Simulation summary

RPBE on rescaled rev-vdW-DF2 geometries run on diffusion of subsurface O toward the Cu(111) surface, least strongly bound atom of the O adlayer (5.9 nm⁻², 3 per cell), from its lowest-energy site within 2.15 Å below the surface to its lowest-energy adsorption site, other adatoms remaining on the surface (remark: not checked against measurements; a host atom moved far off its site; the saddle leads to a state with another adatom moved) finished: overall classical barrier height (ZPE excluded) = 0.33 eV
RPBE//rev-vdW-DF2 run on the reaction Ir(cod)(Cp)* → Ir(cyclo[CCH2CH2CHCHCH2CH2CH])(Cp)* + H* on Ir(211) precovered with 1.6 (Cp) per nm², 1.82 nm² cell, cod: 1,5-cyclooctadiene (remark: the barrier may be far too high, as the path may not begin at the reactant's lowest pose; the clean surface was searched harder than the layer) finished: TS energy shift, covered minus clean surface, gas-referenced = 1.17 eV
RPBE on r2SCAN geometries run on hexagonal Hf (P6₃/mmc, hexagonal), potassium diffusion by exchange with a vacancy, substitutional on the Hf site, paired with V_Hf (remark: the same calculation in r2SCAN missed its lab check on differences between solutes) finished: activation energy of diffusion with equilibrium vacancies = 2.84 eV, activation energy of diffusion at a fixed vacancy concentration = 0.60 eV
DFT-PBEsol run on (101) surface of α-cristobalite SiO₂ with 4.9 Q³ silanols/nm², band of the O-H stretch of weakly hydrogen-bonded OH bonded to Si (the lower in wavenumber of 2 such; 2 modes per cell) at the reacting site before the step O-H* + SiMe3(OMe) → O-SiMe2(OMe)* + CH4, 1.6 nm² supercell (remark: not checked against measurements; rough, from few k-points) finished: IIR per cell (in-plane, x + y) = 1100 km/mol
BEEF-vdW on rescaled rev-vdW-DF2 geometries run on subsurface interstitial C beneath the ferromagnetic Ni(111) surface, 2.1 C/nm², most stable site at a depth of 2.15–4.3 Å (remark: the same calculation in rev-vdW-DF2 missed its lab check on pure metals) finished: absorption energy (μ_C = E(CH₄) − 2 E(H₂), gas-phase references, exothermic negative) = 2.02 eV, energy referenced to carbon adsorbed on the surface = -0.21 eV
HSE06 ΔSCF on r2SCAN+rVV10 geometries run on hydroxylated (1̄11) surface of monoclinic HfO₂ with 2.3 terminal and 2.3 bridging OH groups per nm², Al atom (bonded to 3 N, and to O of the surface) of intact adsorbed Al(NMe2)3, coverage 0.76 × 10¹⁴ cm⁻² (remark: not checked against measurements) finished: core-level Al 2p3/2 binding-energy shift (relative to Al bonded to 3 N in gaseous Al(NMe2)3) = -0.39 eV
ωB97M-V/SMD//B3LYP-D4 run on second transition state in the aqueous cleavage of the Ge-O bond of Ge(OH)3-OSiH3 (a cluster model of SiGe's oxide) by F⁻, 1 further explicit water, etchant at 1 mol/L, associative path; at this point: Ge-O breaks finished: WBI(Ge–O_leaving) = 0.08, IAO atomic charge at the Ge centre = 1.82 e, IAO charge on the leaving O = -1.08 e
r2SCAN ΔSCF run on cubic GaSb, antimony-on-gallium antisite, charge +2, atom: Sb with 4 Sb at 2.85 Å, part of the defect (remark: such values missed their lab check, which had only other elements; one k-point can split like atoms by about 0.3 eV) finished: initial-state Sb 3d binding-energy shift with respect to the pristine crystal = 1.72 eV